First-principles data

Q: What does r²SCAN give for Sn substituting for Al at the Σ3 (111)[1-10] symmetric tilt grain boundary in CsCl-type RuAl (substituting on the most compressed Al site, one solute atom per 0.62 nm²) (remark: not checked against measurements)?
A: The impurity segregation energy with respect to a substitutional lattice site in bulk RuAl (negative if bound) is 0.12 eV.

Q: What does PBE0-D3(BJ) on r²SCAN+rVV10 geometries give for the reaction Si-Si + HBr → Si-Br + H-Si of one molecule with one Si-Si bond in amorphous SiO_x network with stoichiometry x = 1.75 (represented by Si40O70) (for cleavage of one 2.37 Å bond chosen for its low TS energy, with attack on Si bound to 3 O and 1 Si, the leaving-group Si joined to 3 O and 1 Si at 107°, 110° and 112° to the cleaved bond) (remark: the same calculation in r2SCAN+rVV10 missed its lab check on reaction energies; the glass is a bond-switching model)?
A: The reaction energy ΔE referenced to the isolated molecule and the bare glass, negative if favorable is -0.87 eV.

Q: What does transition-state theory on r²SCAN+rVV10 with PBEsol's prefactor give for a single Bi adatom on Pd(100) (remark: this method missed its lab check on barriers; the slab's magnetism may be an artefact)?
A: The hop frequency per pathway in the easiest direction at 25 °C is 9.1e-06 s⁻¹, the hop frequency per pathway in the easiest direction at 100 °C is 0.028 s⁻¹, the hop frequency per pathway in the easiest direction at 250 °C is 260 s⁻¹ and the hop frequency per pathway in the easiest direction at 400 °C is 42000 s⁻¹.

Task: estimate the HSE result for N on O's site next to W on Hf's site in HfZrO4 [Pc] (polar orthorhombic phase, Hf and Zr in alternate (001) planes, charge -1, spin 1, on the O site with 2 Hf and 2 Zr at a mean 2.19 Å, about C1 symmetry, nucleus: Zr with 6 O at 2.11 to 2.33 Å and 1 N at 2.18 Å, 3.35 Å from the atom with the most spin) (remark: hardly checked against measurements for such a metal; the isotropic part is numerically unsure by about 3 MHz; the isotropic part lacks core polarization).
Answer: ⁹¹Zr isotropic hyperfine coupling constant -8.83 MHz

Q: What does r²SCAN+rVV10 give for the reaction SiH3* → SiH2* + H* (decomposition of an adsorbed fragment; the group's H moves to a surface Ga atom that is two bonds from its site, and its Si atom bonds to a surface As atom that is three or more bonds from its site) at two bonded surface atoms (Ga-SiH3 and As-H) on otherwise clean GaAs(110) (1.35 nm² cell)?
A: The Bader partial charge of the reacting gallium atom at the transition state is 0.78 e, the Bader partial charge of the reacting arsenic atom at the transition state is -0.69 e, the Bader partial charge of the reacting silicon atom at the transition state is 1.61 e and the Bader partial charge of the reacting hydrogen atom at the transition state is -0.45 e.

Q: What does HSE give for an aluminum-for-silicon substitution next to a missing carbon atom (AlSi–VC) in 3C-SiC (3C polytype, charge 0, spin 1/2, about Cs symmetry, nucleus: C with 4 Si at 1.88 to 1.90 Å, 1.9 Å from the atom with the most spin)?
A: The ¹³C isotropic hyperfine parameter a_iso is 12.7 MHz, the dipolar ¹³C hyperfine coupling constant T (A∥ = a_iso + 2T) is 2.33 MHz, the atomic spin population (Voronoi partitioning) is 0.023 electrons, the s-orbital spin population in the atom's PAW sphere is 0.002 electrons and the site-projected net spin of p character (PAW sphere) is 0.009 electrons.

Task: estimate the r²SCAN+rVV10 result for the reaction OH* + aniline → NHPh* + H2O (surface group's replacement) on hydroxylated (0001) slab of hexagonal La2O3 bearing 10.0 OH per square nanometer of surface (1.20 nm² slab cell) (remark: not checked against measurements; the product isn't quite the equation's).
Answer: overall reaction energy, from separated reactants to separated products 0.65 eV, reaction energy excluding product desorption (separated reactants to adsorbed products) -0.22 eV and desorption energy E_des (gaseous product) 0.87 eV

Task: estimate the GGA-PBEsol result for B1-phase AlN with Ga occupying 8.33% and Lu occupying 8.33% of cation sites (unstressed, disorder represented by a single Al40Ga4Lu4N48 quasirandom cell) (remark: the same calculation in HSE06 missed its lab check).
Answer: computed VBM–CBM gap (counting any defect levels) 3.09 eV

Q: What does HSE give for interstitial O near the interface of SiO2 on the polar faces of GaN (5.1 Å into the GaN from interface 2, the N face, (000-1), of GaN against SiO2, bonded to 4 Ga at charge +2, bonded to 3 Ga at charge -2) (remark: one site in one model; this method missed its lab check)?
A: The effective electron correlation energy, U_eff, of the defect in charge state -1 is -1.29 eV.

Task: estimate the r²SCAN result for the 6 Ga atoms in amorphous InGaZnO_x (In/Ga/Zn molar ratio 5/1/6) (defect-free, melt-quenched sample 5) (remark: such values missed their lab check; a learned potential made the glass).
Answer: mean absolute C_Q(⁷¹Ga) (all sites) 15.0 MHz and average absolute nuclear quadrupole coupling constant (C_Q) of ⁷¹Ga for the 5 sites with 4-fold oxygen coordination 15.5 MHz

Q: What does HSE06 on r²SCAN geometries give for an O atom (bonded to 2 In and 1 Zn; 2.66 Å from the defect) at an O vacancy (charge 0; the missing O was bonded to 4 In; nearest metals In at 1.8 Å, In at 2.1 Å, In at 2.2 Å, In at 2.8 Å and In at 3.5 Å) in amorphous InGaZnO_x (In/Ga/Zn molar ratio 4/1/1) (remark: such values missed their lab check; a learned potential made the glass; includes a lasting rearrangement of the glass)?
A: The nuclear quadrupole coupling constant C_Q of ¹⁷O is -2.86 MHz.

Q: What does GGA-PBEsol give for an isolated Mn adatom at the B-type step (triangular microfacet) on Ir(111) (remark: the same calculation in r2SCAN+rVV10 missed its lab check on barriers)?
A: The terrace migration energy for hopping, upper terrace is 0.202 eV, the migration barrier along the step bottom, by hopping is 0.457 eV, the interlayer hopping barrier E_a, upper step edge → lower terrace is 0.440 eV, the saddle-point energy for hopping down the step relative to the terrace-diffusion saddle point is 0.269 eV, the downhill exchange barrier at the step, from the upper edge is 0.909 eV and the E_ES (exchange), descent saddle relative to terrace saddle is 0.738 eV.

Task: estimate the HSE06 on r²SCAN+rVV10 geometries result for vacancy-compensated Zr-doped Al0.75Sc0.25N in the layered hexagonal phase, kept flat, with 6.25% Zr and 2.08% vacancies per cation site (+2% biaxial strain relative to the wurtzite phase's (0001) plane, one Al32Sc12Zr3N48 SQS cell) (remark: not checked against measurements).
Answer: energy above the wurtzite film 100.6 meV per formula unit

Q: What does ωB97X-D3(BJ) give for the gas-phase protonolysis TS for WO(NH2)3Cl + NH3 → WO(NH2)4 + HCl (singlet reaction channel)?
A: The abs(ν_imag) is 112 1/cm and the sum of Hirshfeld atomic charges Σq over the fragment from reactant 1 is -0.03 e.

Task: estimate the r²SCAN-D4//ωB97X-D3(BJ) result for the gas-phase dissociative ionization e⁻ + BMe2(hfac) → BMe(hfac) + CH3⁺ + 2 e⁻ (hfac: hexafluoroacetylacetonato) (remark: not checked against measurements).
Answer: 0 K thermochemical limit for the reaction 11.61 eV

Q: What does HSE give for interstitially incorporated O close to where an amorphous Al2O3 film meets bixbyite-phase In2O3(001) (site 2.7 Å deep on the a-Al2O3 side of interface 2, coordination 1 Al + 1 In + 1 O for q = +2, 2 Al + 2 In for q = -2) (remark: one site in one model; its depth differs with its charge; this method missed its lab check)?
A: The isotropic 17O hyperfine splitting constant of the atom bearing the most spin density, in the +1 charge state is -53.2 MHz.

Q: What does HSE06 on r²SCAN geometries give for an O atom (bonded to 2 In and 1 Ga; 3.10 Å from the defect) at an O vacancy holding one H (charge -1; as H on metal; the missing O was bonded to 2 In and 2 Zn; nearest metals In at 1.7 Å, Zn at 1.9 Å, In at 2.1 Å, Zn at 2.4 Å and Ga at 3.4 Å) in melt-quenched amorphous InGaZnO4 (quench rate 3 K/ps) (remark: such values missed their lab check; a learned potential made the glass; it may ionize in a larger cell; metals trap two of the electrons, and in HSE06 such forms are almost never as stable as charge +1)?
A: The nuclear quadrupole coupling constant C_Q of ¹⁷O is 5.41 MHz.

Task: estimate the HSE06 on r²SCAN geometries result for an In atom (bonded to 6 O; 3.28 Å from the defect) at interstitial H (charge +1; as a hydroxyl; nearest metals In at 2.5 Å, In at 2.5 Å, In at 2.7 Å, Zn at 3.0 Å and In at 3.3 Å) in amorphous InGaZnO_x (In/Ga/Zn molar ratio 2/1/2) (remark: such values missed their lab check, which had only other elements; a learned potential made the glass).
Answer: ¹¹⁵In C_Q -152 MHz

Q: What does LAK on r²SCAN geometries give for an O atom (bonded to 2 In and 2 Ga; to 2 In and 1 Ga without the defect; 3.15 Å from the defect) at interstitial H (charge -1; as a hydroxyl; nearest metals In at 2.6 Å, In at 2.6 Å, Ga at 2.7 Å, In at 2.7 Å and Ga at 3.0 Å) in amorphous InGaZnO_x (In/Ga/Zn molar ratio 3/2/1) (remark: such values missed their lab check; a learned potential made the glass; it may ionize in a larger cell; metals trap two of the electrons, and in HSE06 such forms are almost never as stable as charge +1)?
A: The nuclear quadrupole coupling constant C_Q of ¹⁷O is -2.21 MHz.

Q: What does r²SCAN give for iron diffusion via vacancies in intermetallic AuAl2 [Fm-3m, #225] (replacing aluminum, with an aluminum-site vacancy as its partner) (remark: not checked against measurements; a lower path may be missing; activation energies built on it missed their lab check)?
A: The activation energy for migration in three dimensions is 1.02 eV and the E_saddle,max (solute hops) − E_min (solute–vacancy pair) is 0.82 eV.

Task: estimate the r²SCAN result for Ga interstitial in a-Y2O3 (charge q = +3, E_F − E_VBM = E_g/2, mean of the per-cell minimum-energy sites) (remark: not checked against measurements; a learned potential made the glass).
Answer: dissolution energy relative to bulk Ga -0.97 eV and solution energy relative to an isolated Ga atom -3.81 eV

Task: estimate the DD-PBE0 on r²SCAN geometries result for an extra Au atom in amorphous HfSiO4 (charge 0, mean over cells' lowest sites) (remark: not checked against measurements; a learned potential made the glass).
Answer: solution energy relative to an isolated Au atom -0.22 eV

Q: What does HSE06 (partly with r²SCAN force constants) + T-matrix and Boltzmann transport give for V on In's site in zinc-blende InAs [F-43m] (neutral, 2 unpaired electrons, 1e20 defects/cm³) (remark: the same calculation in r2SCAN missed its lab check; leaves out scattering by the defect's spin or reorientation)?
A: The lattice thermal conductivity (LTC) at T = 200 K is 29.6 W/mK, the lattice thermal conductivity (LTC) at T = 400 K is 15.3 W/mK and the lattice thermal conductivity (LTC) at T = 600 K is 9.89 W/mK.

Q: What does ωB97X-D3(BJ) give for the gas-phase reaction W(NH2)2Cl4 + NH3 → W(NH2)3Cl3 + HCl?
A: The W–Cl bond distance (reacting bond, first reactant) is 2.31 angstrom, the W–Cl Mayer bond order in the first reactant (reacting bond) is 1.06, the first reactant's Hirshfeld charge on tungsten is 0.60 e, the internuclear distance of the reacting H–N bond in the second reactant is 1.01 angstrom and the Mayer bond order (MBO) of the reactive H–N bond in the second reactant is 1.00.

Task: estimate the r²SCAN result for As on Si's site with added H near the interface of SiO2 on Si0.75Ge0.25(001) strained to Si (located in Si0.75Ge0.25, interface 1 at a distance of 3.5 Å) (remark: one site in one model; the passivant doesn't stay bonded at the defect; its depth differs with its charge; this method missed its lab check).
Answer: Si-H bond distance, charge state 0 1.553 angstrom, harmonic Si-H stretch frequency at charge 0 1741 1/cm, anharmonic ν̃(Si–H) stretch, charge state 0 1639 1/cm, harmonic Si-D bond-stretching wavenumber, charge state q = 0 1253 1/cm and ν_anh(Si-D), charge 0 1200 1/cm

Task: estimate the r²SCAN+rVV10 result for a free-standing (111) film of 5 cation layers cut from polar orthorhombic (Pca21) HfO2 (polar axis c, with 4 × (O added as a peroxide) on each face per 45 Å² cell) (remark: not checked against measurements; the relaxation didn't fully converge; without spin, though a triplet is lower in r2SCAN+rVV10).
Answer: cation sublattice layer spacing L1–L2 (L1 at the positive face of the polarization P) 2.985 angstrom, cation sublattice layer spacing L2–L3 (L1 at the positive face of the polarization P) 2.927 angstrom, cation sublattice layer spacing L3–L4 (L1 at the positive face of the polarization P) 2.933 angstrom and cation sublattice layer spacing L4–L5 (L1 at the positive face of the polarization P) 3.197 angstrom

Task: estimate the r²SCAN on r²SCAN+rVV10 geometries result for an In atom (in C6H15InN; bonded to 2 C, and to 2 O of the surface) of the adsorbed product of the step O-H* + InMe2(dmp) → O-InMe(dmp)* + CH4 (dmp = 3-dimethylaminopropyl) on hydroxylated wurtzite ZnO(0001), with 5.6 bridging OH per nm² (coverage 0.92 per nm²) (remark: the slab has an unscreened polarization field; the product may have lower forms).
Answer: net Bader charge of the indium atom in the ground state 1.42 e, Bader atomic charge q(In) in the core-hole final state, hole charge counted 1.80 e and adsorbate Bader electron gain in the core-hole state (overstates charge transfer) 0.25

Task: estimate the r²SCAN result for an O atom (bonded to 1 In, 1 Ga and 2 Zn; 2.81 Å from the defect) at an O vacancy with one H 2.5 Å away (charge -1; as H on metal; the missing O was bonded to 2 In, 1 Ga and 1 Zn; the metals nearest to the vacant site are In at 1.8 Å, In at 1.9 Å, In at 2.7 Å, In at 3.3 Å and Ga at 3.6 Å) in amorphous InGaZnO_x (In/Ga/Zn molar ratio 5/1/3) (remark: not checked against measurements; a learned potential made the glass; it may ionize in a larger cell; metals trap two of the electrons, and in HSE06 such forms are almost never as stable as charge +1; without the cell's charged background, about 0.2 eV higher per unit of positive charge; with the core hole its sign may differ).
Answer: initial-state chemical shift of the O 1s binding energy from its mean in the defect-free film 0.39 eV and initial-state O 1s core-level shift (CLS) from the same atom's binding energy in the pristine structure 0.12 eV

Q: What does CCSD(T)//PBE0-D3(BJ) give for the gas-phase reaction CH3CH2NCH2 → C2H5 + CH2N?
A: The molar reaction enthalpy at 298 K is 303.9 kJ mol⁻¹.

Task: estimate the r²SCAN on HSE06 geometries result for Sb on Sn's site next to Zn on Sn's site in rutile SnO2 [P42/mnm] (charge 0, spin 1/2, about Cs symmetry, nucleus: Zn with 6 O at 2.05 to 2.27 Å, part of the defect, 2.27 Å from the atom with the most spin) (remark: the isotropic part lacks core polarization).
Answer: ⁶⁷Zn isotropic hyperfine interaction A_iso -5.62 MHz and Zn-67 anisotropic HFCC A_dip (A∥ = A_iso + 2A_dip) -0.16 MHz

Q: What does r²SCAN give for an O atom (bonded to 5 Zn; 2.87 Å from the defect) at an O vacancy (charge 0; the missing O was bonded to 4 Zn; nearest metals Zn at 1.5 Å, Zn at 1.7 Å, Zn at 2.4 Å, Zn at 2.9 Å and Zn at 3.0 Å) in amorphous Ga-Zn oxide (Ga:Zn = 1:5) (remark: not checked against measurements; a learned potential made the glass; includes a lasting rearrangement of the glass; with the core hole its sign may differ)?
A: The initial-state chemical shift of the O 1s binding energy from its mean in the defect-free film is -0.15 eV and the initial-state O 1s core-level shift (CLS) from the same atom's binding energy in the pristine structure is -0.02 eV.

Task: estimate the r²SCAN+rVV10 result for Sb2Te3 [R-3m, #166] (tetradymite structure, (0001)[2-1-10] shear, other stresses relaxed).
Answer: relative change in shear-plane spacing at 1.4% shear strain 0.0 %, relative change in shear-plane spacing at 2.4% shear strain 0.2 %, relative change in shear-plane spacing at 3% shear strain 0.4 %, relative change in shear-plane spacing at 3.5% shear strain 0.5 %, relative change in shear-plane spacing at 4.4% shear strain 0.7 % and relative change in shear-plane spacing at 5.2% shear strain 1.2 %